HSE06 predicts that Ga on the Sn site (next to 12 Nb) in As1 Nb10 Sn3 Ta2 (space group Pmmm) (1-in-6 replacement) has a density of states within about 0.4 eV of the Fermi level of 0.772 states/eV per atom. v2-sregTM gives a neutral Si-site vacancy (next to 4 C) in disilicon carbide (space group I4̄m2) (supercell of 54 atoms) a density of states within about 0.4 eV of the Fermi level of 0.171 states/eV per atom. r2SCAN predicts that Hf on the Ta site (next to 8 Nb) in Nb5 Ta4 (space group P3̄m1) (1-in-16 replacement) has a density of states within about 0.4 eV of the Fermi level of 1.339 states/eV per atom. r2SCAN predicts that Ni on the Pt site in Pt1 Ru1 (space group C2/m) (1-in-18 replacement) has a density of states within about 0.4 eV of the Fermi level of 0.993 states/eV per atom. PBEsol predicts that Nb substituting for Hf in Hf2Si (space group I4/mcm) (25% Nb) has a density of states within about 0.4 eV of the Fermi level of 0.449 states/eV per atom. HLE17 gives Au on the Pd site in C11b Ti₂Pd (1-in-9 replacement) a density of states within about 0.4 eV of the Fermi level of 1.002 states/eV per atom. r2SCAN predicts that Sr3Ta2TiO9 (space group P-3m1) has a density of states within about 0.4 eV of the Fermi level of 0.234 states/eV per atom. r2SCAN+D3(BJ) predicts that Ba1 Na1 O6 Ta2 (space group Cmmm) has a density of states within about 0.4 eV of the Fermi level of 0.172 states/eV per atom. HSE06 predicts that a neutral Al vacancy in TiAlN (space group I-4m2) (30-atom cell) (remark: doubtful: the average over energy may be far from the value at the Fermi level itself, and can even change the other way) has a density of states within about 0.4 eV of the Fermi level of 0.386 states/eV per atom. HSE06 gives a neutral Ag-site vacancy in Ag1 Au2 (space group I4₁/amd) (supercell of 24 atoms) a density of states within about 0.4 eV of the Fermi level of 0.263 states/eV per atom. r2SCAN+rVV10 gives As3 Ti5 (space group P6₃/mcm) a density of states within about 0.4 eV of the Fermi level of 0.847 states/eV per atom. HSE06 predicts that P on the S site in S1 Ti3 (space group Cmcm) (1-in-6 replacement) has a density of states within about 0.4 eV of the Fermi level of 0.438 states/eV per atom. PBEsol predicts that neutral As on the Fe site in As4 Cu2 Fe2 Sr3 (space group P3̄m1) (supercell of 33 atoms) has a density of states within about 0.4 eV of the Fermi level of 0.505 states/eV per atom, a spin polarisation near the Fermi level of -31.62 %, a net spin moment of the cell of 7.277 μB and a largest spin moment on one atom of 2.127 μB. r2SCAN predicts that S substituting for F in Rb2NaTiF6 (space group Fm-3m) (1 in 24) (remark: doubtful: the cells may differ in a second way, such as a distortion that only some of them made, so their differences needn't come from the stated change) has a density of states within about 0.4 eV of the Fermi level of 0.250 states/eV per atom. mBEEF gives a neutral N self-interstitial in Mg4 N8 Nb3 Zr1 (space group R3̄m) (supercell of 32 atoms) a density of states within about 0.4 eV of the Fermi level of 0.257 states/eV per atom. r2SCAN-L predicts that Cu2 Ge1 Hg1 S2 Te2 (space group Fmm2) (remark: doubtful: the average over energy may be far from the value at the Fermi level itself, and can even change the other way) has a density of states within about 0.4 eV of the Fermi level of 0.182 states/eV per atom. HSE06 predicts that Cu1 Ga1 La1 Mg1 (space group F4̄3m) has a density of states within about 0.4 eV of the Fermi level of 0.361 states/eV per atom. PBEsol predicts that neutral Sc on the vanadium site in O4 Sc1 V1 Zn1 (space group Imma) (supercell of 28 atoms) has a density of states within about 0.4 eV of the Fermi level of 0.295 states/eV per atom, a spin polarisation near the Fermi level of 95.24 %, a net spin moment of the cell of 5.999 μB and a largest spin moment on one atom of 1.519 μB. HSE06 gives a neutral Hf-site vacancy in Al1 Hf1 N1 Ti2 (space group Cmcm) (supercell of 30 atoms) a density of states within about 0.4 eV of the Fermi level of 0.444 states/eV per atom. PBEsol gives Na2MoWIn4F12 (space group I4/mmm) (remark: doubtful: two programs disagree under PBEsol) a density of states within about 0.4 eV of the Fermi level of 0.516 states/eV per atom, a spin polarisation near the Fermi level of 4.07 % and a largest spin moment on one atom of 0.602 μB. PBEsol predicts that a neutral O interstitial defect in Ba1 Ca1 Ga1 (space group P4/nmm) (supercell of 24 atoms) has a density of states within about 0.4 eV of the Fermi level of 1.153 states/eV per atom. vdW-DF-cx gives a neutral Ir-site vacancy (site 1 of 2) in Cr1 Ir2 Rh1 (space group I4̄m2) (supercell of 32 atoms) a density of states within about 0.4 eV of the Fermi level of 1.031 states/eV per atom, a spin polarisation near the Fermi level of 18.23 % and a largest spin moment on one atom of 1.758 μB. LDA predicts that Al1 Cu12 Sn3 (space group P6̄m2) has a density of states within about 0.4 eV of the Fermi level of 0.293 states/eV per atom. r2SCAN+SOC gives neutral Sc on the Pt site in Ca1 Ga2 Pt2 Sc1 (space group P3̄m1) (supercell of 36 atoms) a density of states within about 0.4 eV of the Fermi level of 0.541 states/eV per atom.